Computed values

compound, space group, system, method, remark, result, lab value
a 5-atom Cu cluster on bare TiN(100), -, "lowest form found, unreacted with the surface", DFT (PBEsol), the same calculation in r2SCAN+rVV10 missed its lab check, binding energy per atom against isolated adatoms (positive if bound) 1.07 eV; energy to detach one atom as an isolated adatom 1.76 eV; energy per atom relative to the bulk metal 1.09 eV; binding energy per atom against free atoms (positive if bound) 2.99 eV; energy to split into adsorbed clusters of 3 and 2 atoms 2.00 eV, -
gas-phase dissociative electron attachment e⁻ + GaH3(OMe2) → GaH3⁻ + Me2O, -, -, B2GP-PLYP-D3(BJ)//ωB97X-D3(BJ), not checked against measurements, thermochemical threshold energy at 0 K 0.46 eV, -
"monoclinic HfO2, space group P21/c, with Sc on 3.12% and Ta on 3.12% of cation sites", -, "cell and ions relaxed to zero stress, single Hf30ScTaO64 SQS cell", r2SCAN+rVV10, not checked against measurements, mean optical permittivity 4.61, -
non-crystalline In–Ga–Zn oxide with [In]:[Ga]:[Zn] = 10:1:1, -, "O atom (bonded to 4 In; to 3 In without the defect; 3.56 Å from the defect) at interstitial H (charge -1; as H on metal; nearest metals In at 1.8 Å, In at 1.8 Å, In at 3.2 Å, In at 3.3 Å and In at 3.5 Å)", LAK on r2SCAN geometries, such values missed their lab check; a learned potential made the glass; usually not the lowest form at this charge; includes a lasting rearrangement of the glass, quadrupole coupling C_Q of ¹⁷O -3.45 MHz, -
a-TiO2 slab with 4.1 surface OH per nm², -, "reaction MoCl5 → MoCl4* + Cl* at a full inhibitor layer of ethanol (bound by EtOH + OH* → C2H5O* + H2O; 4.1 per nm²), less one molecule per cell,, in-plane cell area 1.46 nm², pressure of the gas 10 Pa", transition-state theory on HSE06-D3(BJ)//r2SCAN+rVV10, "not checked against measurements; from a constrained structure, not a true saddle; one patch of a glass that a learned potential made; the constraint may raise the top; the product can fall back, so it assumes a further step that takes 1 s; with estimated vibrations", "log10 of the net rate per site in s⁻¹, ignoring competing reactions (250 °C) 4.1; log10 of the net rate per site in s⁻¹, ignoring competing reactions (400 °C) 2.1; log10 of the net rate per site in s⁻¹, ignoring competing reactions (550 °C) -0.8", -
gas-phase reaction AlH2(CH3CH(CH3)O) → AlH3 + CH3C(CH3)O, -, -, r2SCAN-D4//PBE0-D3(BJ), the same calculation in ωB97M-V missed its lab check on main-group barriers; the saddle lies below the separated products, activation enthalpy at 298 K (one step) 112.1 kJ/mol, -
gaseous Mo(NtBu)2H, -, name: bis(tert-butylimido)hydridomolybdenum, ωB97X-D3(BJ), -, zero-point energy 7.116 eV, -
reaction Mo(N(CH3)2)(NH)* + H* → Mo(NH)* + HN(CH3)2* on Mo/N-terminated β-Mo2N(001), -, -, optB88-vdW//rev-vdW-DF2, "the same calculation in rev-vdW-DF2 missed its lab check; the saddle is only one stage's, and another may be higher; a much lower path may exist; DFT didn't follow the whole path", activation barrier from the separately adsorbed reactants 2.02 eV, -
SiHN(CH3)2* → SiN(CH3)2* + H* on the Si-terminated Mo5Si3(110) surface, -, -, RPBE//rev-vdW-DF2, -, activation barrier from the adsorbed reactant 0.48 eV, -
non-crystalline In–Ga–Zn oxide with [In]:[Ga]:[Zn] = 2:3:1, -, "Ga atom (bonded to 4 O at 1.81 to 1.90 Å) (the higher in coupling of 2 such), defect-free, melt-quenched sample 2", r2SCAN meta-GGA, such values missed their lab check; a learned potential made the glass, quadrupole coupling C_Q of ⁷¹Ga 19.5 MHz; field-gradient asymmetry η 0.25, -
MgCu2-type BaPt2, -, relaxed using the r2SCAN functional, r2SCAN meta-GGA, -, product ρλ of resistivity and mean free path (constant mean free path) 20.4 ×10⁻¹⁶ Ω m², -
the second transition state in the aqueous cleavage of the Si-O bond of Si(CH=CH2)(OH)2-OSiH3 (a cluster model of a low-k film or a silane's monolayer) by water (helped by H3PO4), -, "3 further explicit waters, etchant at 1 mol/L, associative path; at this point: H transfer", B3LYP-D4/C-PCM, -, Si-O distance (bond to the leaving group) 1.805 Å; magnitude of the imaginary frequency 498 cm-1, -
"AlMe2Cl adsorbed on θ-TaN(0001), with a full layer of NH in the places of the next N", -, "coverage 1.12 per nm², intact", rev-vdW-DF2, "not checked against measurements; an idealized termination; counts from the monomer, though the vapour can be largely dimers", adsorption energy (negative if bound) -0.99 eV, -
Ni3Si, Pm-3m, O interstitial migration, r2SCAN meta-GGA, not checked against measurements, migration barrier for diffusion in three dimensions (without zero-point energy) 0.95 eV; migration barrier for diffusion in three dimensions (with zero-point energy) 0.88 eV, -
reduced-density amorphous InGaZnO4 (ρ = 5.53 g cm⁻³), -, "Zn atom (with a share of the trapped electrons; neighbours O at 2.01, 2.05 and 2.14 Å; nearest metal Ga at 2.42 Å; 3.24 Å from the defect) at interstitial H (charge -1; as a hydroxyl; nearest metals Zn at 2.4 Å, Zn at 2.6 Å, In at 2.8 Å, Zn at 3.2 Å and In at 3.3 Å)", LAK on r2SCAN geometries, "such values missed their lab check; a learned potential made the glass; metals trap two of the electrons, and in HSE06 such forms are almost never as stable as charge +1; the sign means little, as η is near 1", quadrupole coupling C_Q of ⁶⁷Zn -27.7 MHz; field-gradient asymmetry η 0.90, -
"NH2/NH-terminated β-Si3N4(0001) (6.0 NH2 nm⁻², 6.0 NH nm⁻²)", -, "band of the symmetric C-H stretch of CH3 bonded to O (3 modes per cell) at the reacting site after the step N-H* + Hf(OMe)4 → N-Hf(OMe)3* + MeOH, 1.5 nm² per periodic cell", rev-vdW-DF2, the product may have lower forms, mean length of the stretching bonds 1.110 Å, -
the aqueous cleavage of the Ge-Si bond of Ge(SiH3)(OH)2-SiH3 (a cluster model of SiGe) by water (helped by NH3), -, "3 further explicit waters, etchant at 1 mol/L, associative path", PBE0-D3(BJ)/SMD//B3LYP-D4, this method missed its lab check, "Gibbs energy of the reactant complex relative to the separated reactants (25 °C) 9.7 kJ/mol; Gibbs energy of the first intermediate relative to the separated reactants (adduct, 25 °C) 47.7 kJ/mol; Gibbs energy of the second intermediate relative to the separated reactants (with the bond broken and a new group on the center, 25 °C) 101.3 kJ/mol; Gibbs energy of the third transition state relative to the separated reactants (H transfer, 25 °C) 103.3 kJ/mol; Gibbs energy of the product complex relative to the separated reactants (25 °C) 0.3 kJ/mol", -
C diffusing outward at the Rh(111) surface, -, "1.8 C/nm², most stable site at 2.15–4.3 Å depth → most stable site at depth ≤ 2.15 Å", RPBE + harmonic transition-state theory on rescaled rev-vdW-DF2 geometries and vibrations, -, log10 of the rate constant in s⁻¹ (200 °C) -8.3; log10 of the rate constant in s⁻¹ (300 °C) -4.6; log10 of the rate constant in s⁻¹ (400 °C) -2.0, -
"germanium-doped Hf0.5Zr0.5O2 in the polar Pca2_1 phase, Ge on 6.25% of cation sites", -, "in-plane lattice fixed to the polar phase's (001) plane at -3% biaxial strain, most stable orientation of this phase, one Hf15Zr15Ge2O64 special quasirandom structure", r2SCAN meta-GGA, not checked against measurements, energy relative to the polar Pca21 film -48.4 meV per formula unit, -
GaP, -, Ti_{Ga}, G0W0@r2SCAN + r2SCAN relaxation energies, less sure for a partly filled d or f shell; not converged with the cell's size; not checked against measurements, transition level above valence band (+1/0) 1.02 eV, "GaP (F-43m): defect level above the valence band 1 eV (for Ti, donor)"
"Te–Os pair (neutral atoms, isolated)", -, "ΔE = E_pair − ΣE_atom, lowest electronic state identified", scalar-relativistic LDA, not checked against measurements, interaction energy (0.4 Å apart) 8494.5 eV; interaction energy (0.45 Å apart) 5893.0 eV; interaction energy (0.5 Å apart) 4227.8 eV; interaction energy (0.6 Å apart) 2332.7 eV; interaction energy (0.7 Å apart) 1338.3 eV; interaction energy (0.8 Å apart) 790.2 eV, -
gas-phase dissociative electron attachment e⁻ + Sn(O)Me2 → SnMe2 + O⁻, -, -, CCSD(T)//ωB97X-D3(BJ), not checked against measurements, thermochemical threshold energy at 0 K 2.33 eV, -
amorphous In-Ga-Zn oxide (In:Ga:Zn = 4:2:3), -, "Zn atom (neighbours O at 1.92, 1.99 and 2.00 Å; H at 1.58 Å; nearest metal In at 3.02 Å; 1.58 Å from the defect) at an O vacancy holding one H (charge -1; as H on metal; the missing O was bonded to 1 In, 1 Ga and 2 Zn; nearest metals Zn at 1.6 Å, In at 2.0 Å, In at 2.2 Å, Zn at 2.3 Å and Ga at 3.0 Å)", HSE06 on r2SCAN geometries, "such values missed their lab check; a learned potential made the glass; it may ionize in a larger cell; metals trap two of the electrons, and in HSE06 such forms are almost never as stable as charge +1", quadrupole coupling C_Q of ⁶⁷Zn -21.0 MHz; field-gradient asymmetry η 0.55, -
adsorbed HBr on Mo(110), -, -, rev-vdW-DF2, this method missed its lab check on binding energies, harmonic free energy of adsorption at 10 Pa (200 °C) 0.53 eV; harmonic free energy of adsorption at 10 Pa (300 °C) 0.75 eV; harmonic free energy of adsorption at 10 Pa (400 °C) 0.96 eV, -
annealed fcc Ir(111) surface with 12.7 randomly deposited O atoms per nm², -, "arithmetic mean, n = 2 samples, simulation cell 102 Å² in area", r2SCAN meta-GGA, not checked against measurements; some of the deposited atoms didn't stay, fraction of reflected electrons that keep their in-plane wavevector 0.16; fraction of electrons reflected into another band 0.49, -
TaB2, P6/mmm, "Co diffusion by exchange with a vacancy, occupying the Ta lattice site, associated with a missing Ta atom", r2SCAN meta-GGA, not checked against measurements; the ideal crystal is unstable in this method; an upper bound; activation energies built on it missed their lab check, migration barrier (within the (001) plane) 4.66 eV; upper bound on the migration barrier (in all three dimensions) 6.85 eV; top of the highest hop in which the guest moves (above the lowest guest-vacancy pair) 0.84 eV, -
the reaction cyclo[CH(SiCl)CHCHCHCH]* → (Cp)* + SiCl* on Si-terminated MnP-type RhSi(011) (axes b < a < c), -, -, harmonic transition-state theory on optB88-vdW//rev-vdW-DF2, the same calculation in rev-vdW-DF2 missed its lab check on barriers, "log10 of the forward rate constant in s⁻¹ (200 °C) 5.5; log10 of the forward rate constant in s⁻¹ (300 °C) 6.9; log10 of the forward rate constant in s⁻¹ (400 °C) 7.8; log10 of the backward rate constant in s⁻¹ (300 °C, per site at unit coverages) 8.9", -
non-crystalline In–Ga–Zn oxide with [In]:[Ga]:[Zn] = 3:1:2, -, "Ga atom (bonded to 4 O; 3.42 Å from the defect) at an O vacancy holding two H (charge +2; as one H on metal and a hydroxyl; the missing O was bonded to 1 In, 1 Ga and 2 Zn; nearest metals Zn at 1.7 Å, Ga at 2.0 Å, Zn at 2.1 Å, In at 3.0 Å and Ga at 3.4 Å)", HSE06 on r2SCAN geometries, such values missed their lab check; a learned potential made the glass; includes a lasting rearrangement of the glass, quadrupole coupling C_Q of ⁷¹Ga -14.8 MHz, -
bilayer of α-In2Se3-type Ga2Se3 (fourfold side down) on α-In2Se3-type Ga2Se3 (fourfold side up) in AcBbA CbBaC stacking, -, "stacking sequence read from the bottom up, capital letters denote anions", rev-vdW-DF2, not checked against measurements, interlayer shear mode of rigid layers 13.2 cm-1; interlayer breathing mode of rigid layers 21.9 cm-1, -
the gas-phase dissociation Si(OH)2(OEt) → Si(OH)(OEt) + OH, -, -, B2GP-PLYP-D3(BJ)//ωB97X-D3(BJ), not checked against measurements, bond dissociation energy at 0 K 3.39 eV, -
wurtzite AlN doped with 4.17% Gd on the cation sites, -, "0 GPa, one Al46Gd2N48 quasirandom supercell, spatially uniform +P to −P switching through P6_3/mmc", r2SCAN meta-GGA, -, spontaneous polarization (half the charge switched along c) 131.5 μC/cm², -
"hydroxylated (-111) surface of monoclinic HfO2, bearing 2.3 terminal and 2.3 bridging OH groups per square nanometre", -, "reaction O-H* + Ti(OiPr)4 → O-Ti(OiPr)3* + iPrOH (first ligand exchange), in-plane supercell area 1.31 nm²", rev-vdW-DF2//r2SCAN+rVV10, r2SCAN+rVV10 missed its lab check on barriers; includes a rearrangement after desorption, "overall barrier (largest rise from any state to a later one, desorption included) 0.71 eV", -